formula & symmetry & case & theory & result \\
\hline
Ag4SrGe2 (100) surface & Cmmm & 4.4 Å slab & HISS & average DOS within approximately ±0.2 eV of the Fermi level 0.302 states/eV per atom \\
CuAuSrSi2 & I-4m2 & substitutional nickel impurity at the copper site, 1 of 5 replaced & DFT (r2SCAN) & average DOS within approximately ±0.4 eV of the Fermi level 0.351 states/eV per atom \\